Simulation summary

| compound | symmetry | theory | remark | mean electron mass [electron masses] |
|---|---|---|---|---|
| triclinic AlPS2Se2 | P1, no. 1 | r²SCAN | - | 0.76 |
| Cu2Ga2SeTe3 | C2 | r²SCAN | - | 0.07 |
| Zr4PdPt3Ge4 | P-43m | AM05 | - | 0.93 |
| hexagonal LiBaSb | P-6m2, no. 187 | r²SCAN | doubtful | 0.20 |
| orthorhombic RbKSe | Pnma, no. 62 | mBEEF | - | 0.32 |
| monoclinic InAl4Sb4P | Cm, no. 8 | HSE06 | - | 0.29 |
| trigonal Pb3Zr2HfO9 | P3m1, no. 156 | LDA | - | 0.36 |
| rhombohedral BaSiF6 | R-3, no. 148 | vdW-DF3-opt1 | - | 0.54 |